Simulation summary

Formula  Space group  Functional  Result
Cs<sub>2</sub>HgBr<sub>4</sub>  Pnma  r²SCAN+rVV10  average partial charge on cesium by Bader partitioning 0.86 e; average partial charge on mercury by Bader partitioning 0.65 e; average partial charge on bromine by Bader partitioning -0.59 e
ScZr2Al  I4/mmm  r2SCAN meta-GGA  product of resistivity and electron mean free path along the least favourable axis 26.6 ×10⁻¹⁶ Ω m²
Hg<sub>2</sub>SnGeAs<sub>4</sub>  I-4  r²SCAN+rVV10  average volume of mercury atoms by Bader partitioning 27.8 Å^3; average volume of tin atoms by Bader partitioning 25.2 Å^3; average volume of germanium atoms by Bader partitioning 19.8 Å^3; average volume of arsenic atoms by Bader partitioning 27.9 Å^3
Li2CaPuS4  I-4m2  r²SCAN shifted to the HSE06 gap  RI at 589 nm (polarization ⊥ c) 2.84; refractive index n<sub>c</sub> at 589 nm 3.01
TiMnPt<sub>6</sub>  P4/mmm  r2SCAN meta-GGA  average partial charge on titanium by Bader partitioning 1.70 e; average partial charge on manganese by Bader partitioning 1.11 e; average partial charge on platinum by Bader partitioning -0.47 e
MnPtO<sub>4</sub>  P2<sub>1</sub>/c  r²SCAN+U  maximum spin moment within an atomic sphere 2.57 Bohr magnetons; mean spin-splitting energy over the uppermost 1 eV of the occupied bands 0.070 eV; average spin splitting in the lowest 1 eV of unoccupied states 0.10 eV; altermagnetic stabilisation energy, min E<sub>other</sub> − min E<sub>AM</sub> 2.0 meV per magnetic atom
Ag<sub>6</sub>MgF<sub>8</sub>  R-3  r2SCAN meta-GGA  linear pressure coefficient of E<sub>g</sub> -2.7 meV/GPa; calculated band gap volume deformation potential 0.21 eV; calculated logarithmic volume derivative of the minimum direct bandgap 0.52 eV; bulk modulus 78.1 GPa
Sc<sub>2</sub>Ni<sub>3</sub>PtSi<sub>4</sub>  P-4m2  r2SCAN meta-GGA  Si 3p electron count per atom (filled states) 3.1; silicon 3p band centre (filled states only, Fermi level at zero) -4.22 eV
Ta<sub>5</sub>Pd<sub>2</sub>  I4/mmm  r2SCAN meta-GGA  average partial charge on tantalum by Bader partitioning 0.33 e; average partial charge on palladium by Bader partitioning -0.82 e
Ce<sub>2</sub>BiCuS<sub>5</sub>  Pnma  r2SCAN meta-GGA  m<sub>e</sub>* 10.00 mₑ
PuTaO<sub>6</sub>  C2/m  r²SCAN+U  O 2p electron count per atom (filled states) 4.5; VBM-referenced center of mass of the occupied O 2p partial DOS -2.25 eV
TlEu<sub>2</sub>S<sub>3</sub>  P-3m1  r²SCAN+rVV10  S 3p electron count per atom (filled states) 4.6; sulfur 3p band centre (filled states only, Fermi level at zero) -2.38 eV
garnet-type Cd<sub>3</sub>Sc<sub>2</sub>Ge<sub>3</sub>O<sub>12</sub>  -  r2SCAN meta-GGA  density of states effective mass for electrons 0.33 mₑ; N<sub>C</sub> (300 K) 4.8e+18 cm⁻³; energy difference between the first and second conduction bands 1.97 eV; effective mass of holes 11 mₑ; effective hole mass for density of states calculations 17 mₑ; VB effective density of states at 300 K 1.8e+21 cm⁻³
NaBiW<sub>2</sub>O<sub>8</sub>  I-4  r²SCAN shifted to the HSE06 gap  RI at 589 nm (polarization ⊥ c) 2.24; refractive index n<sub>c</sub> at 589 nm 2.16
YPt<sub>2</sub>Si  Cmcm  r2SCAN meta-GGA  first-neighbor distance r(Pt–Si) 2.47 Å; first-neighbor distance r(Y–Si) 2.87 Å
NH<sub>4</sub>H<sub>2</sub>PO<sub>2</sub>  Cmme  r²SCAN+rVV10  density of states effective mass for electrons 1.4 mₑ; N<sub>C</sub> (300 K) 4.3e+19 cm⁻³; energy difference between the first and second conduction bands 0.62 eV; effective mass of holes 2.4 mₑ; effective hole mass for density of states calculations 3.8 mₑ; VB effective density of states at 300 K 1.9e+20 cm⁻³
Ru2Zn2P  P4/mbm  r2SCAN meta-GGA  interband part of Im ε(ω) at a photon energy of 0.5 eV 30; interband part of Im ε(ω) at a photon energy of 0.75 eV 26; interband part of Im ε(ω) at a photon energy of 1 eV 12; interband part of Im ε(ω) at a photon energy of 1.25 eV 9.3; interband part of Im ε(ω) at a photon energy of 1.5 eV 9.4; interband part of Im ε(ω) at a photon energy of 2 eV 16
Ba<sub>2</sub>Sr<sub>3</sub>Ge<sub>3</sub>Si<sub>4</sub>  P-62m  r2SCAN meta-GGA  lightness in the CIE L*a*b* color space 69; CIELAB a* -2; CIE 1976 b* coordinate -8; chroma (C*<sub>ab</sub>) 9
ThVO4Cl  C2/m  HSE06 hybrid DFT  calculated minimum direct energy gap 4.22 eV; calculated E<sub>g</sub> (with SOC) 4.00 eV; calculated minimum vertical band gap in the presence of SOC 4.21 eV
NpV<sub>2</sub>O<sub>6</sub>  C2/m  r²SCAN+U  ΔE<sub>hull</sub> 13 meV/atom; calculated density 6.82 g/cc
Y<sub>4</sub>Ir<sub>3</sub>  R-3m  r2SCAN meta-GGA  DOS at the Fermi level (SOC included) 0.45 per eV per atom; cohesive energy E<sub>c</sub> including the spin-orbit interaction 5.90 eV per atom
CrIrSe<sub>4</sub>  P2<sub>1</sub>/c  r2SCAN meta-GGA  volume per atom 18.4 Å3/atom
Pd<sub>2</sub>CuZn<sub>3</sub>  P-3m1  r2SCAN meta-GGA  electric field gradient V<sub>zz</sub> at Cu 0.24 ×10²¹ V/m²; EFG asymmetry parameter η at the Cu site 0.00; magnitude of the Cu quadrupole coupling constant 1.28 MHz; highest nuclear quadrupole resonance frequency of copper 0.642 MHz
K<sub>2</sub>PaCl<sub>4</sub>F<sub>2</sub>  C2/m  r²SCAN+rVV10 shifted to the HSE06 gap  direct absorption edge (α = 1 μm⁻¹) 4.43 eV; calculated absorption onset relative to the band gap 1.08 eV; direct absorption edge (α = 10 μm⁻¹) 7.06 eV; 589 nm absorption coefficient due to k-conserving transitions 0.00 per μm; theoretical maximum power conversion efficiency of a 0.5 μm thick solar cell from direct absorption 0.2 %